DFT results

compound & space group & case & method & calculated band-gap energy [eV] \\
\hline
tetragonal W$_{3}$MoO$_{12}$ & I4mm & at 12 GPa & PBEsol & 0.37 \\